Simulation summary

| Formula | Symmetry | Case | Theory | Result |
|---|---|---|---|---|
| GdRuO4 | C2/c | - | DFT-r2SCAN | volume 12.3 Å³ per atom |
| MnFe8 | I4/mmm | - | r2SCAN+DMFT at 600 K with a fixed double counting | DMFT-calculated visible light transmission (VLT) through a 10 nm metal layer 17 %; band gap in the paramagnetic state (DMFT optics) 0.0 eV; conductivity spectral weight from 0 to 0.5 eV in DMFT, normalised to its band-theory value 58 %; DMFT-calculated linear absorption coefficient for 5000 nm light 38.0 per μm; R(5000 nm) from DMFT 88 %; solar absorptance αs of a planar surface (DMFT) 28.6 % |
| Ca7Bi3O2 | Cmmm | - | r2SCAN, from the optical spectrum | Drude plasma frequency 2.14 eV |
| LaIrSn | P-62m | - | DFT-r2SCAN | shear modulus G 40 GPa |
| Ca2CuO3 (dicalcium cuprate) | Immm | - | harmonic phonons in HSE06 (with PBEsol+U's Born charges) | HSE06 rms displacement of O along one axis at 298 K 0.085 Å; HSE06 oxygen phonon band center 375 cm⁻¹ |
| V6Mo5Rh | Immm | - | DFT-r2SCAN | volume 14.1 Å³ per atom |
| Hf2In5 | P4/mbm | - | DFT-r2SCAN | shear modulus G 51 GPa; E 128 GPa |
| rock salt lanthanum monoxide | Fm-3m | (311)-oriented surface | DFT-r2SCAN | surface energy 1.04 J/m^2 |
| LiScO2 (lithium scandate) | R-3m | - | DFT-r2SCAN | mass density 3.44 g/cc; E_hull (compound itself excluded from the hull) 44 meV atom⁻¹; E_coh 6.03 eV per atom |
| La3AgSnSe7 | P63 | - | r2SCAN+rVV10 | largest principal value of the r2SCAN BTE lattice thermal conductivity tensor at room temperature 1.44 W m⁻¹ K⁻¹ |
| Ba3In4O9 | R32 | - | r2SCAN+rVV10 | shear modulus G 50 GPa; E 131 GPa |
| 2H-CuAlO2 | P63/mmc | - | r2SCANh | net magnetization 0.00 μB per atom |
| CsCuSe2 | Pmmm | - | DFT-r2SCAN | shear modulus G 10 GPa; E 28 GPa |
| TbCd3 | P6_3/mmc | (21-30)-oriented surface | DFT-r2SCAN | surface energy 0.97 J/m^2 |
| urea (CH4ON2) | P-421m | - | DFT-r2SCAN | mass density 1.37 g/cc; E_hull (compound itself excluded from the hull) -2 meV atom⁻¹; E_coh 4.22 eV per atom |
| Li2Cd5O5 | Amm2 | temperature: 300, mass of: O, mass: 26.0 | Boltzmann equation in r2SCAN, with O's mass set to 26 | average frequency-normalised phonon broadening at room temperature from Boltzmann transport in r2SCAN with a modified mass for one element 4.12 %; share of κ_lat due to interband phonon tunnelling at room temperature (r2SCAN, Boltzmann equation, mass substitution on one element) 6.79 %; four-phonon scattering fraction for heat-carrying modes at room temperature from the Boltzmann transport equation with r2SCAN and an altered atomic mass for one element 15.9 %; phonon mean free path at 50% cumulative lattice thermal conductivity at room temperature (BTE, r2SCAN, one element's mass changed) 11.7 nm |